With DFT (PBE), we obtain for HfW3O8 [P1] (remark: doubtful: the cell and its end members may not have kept one structure) an energy relative to the composition-weighted average of HfO2 and WO2 in their P21/c forms of 70.30 meV atom⁻¹.